First-principles data

Calculations on tetragonal CoSe in P4/nmm with r²SCAN with spin-orbit coupling, self-consistent yield a self-consistent anisotropy constant K in r2SCAN of 1.12 MJ/m³ and a self-consistent anisotropy energy per magnetic atom in r2SCAN of 0.259 meV.

Calculations on tetragonal Fe₂IrBe in No. 131 with r²SCAN with spin-orbit coupling, self-consistent yield a self-consistent anisotropy constant K in r2SCAN of -9.94 MJ/m³ and a self-consistent anisotropy energy per magnetic atom in r2SCAN of -1.451 meV.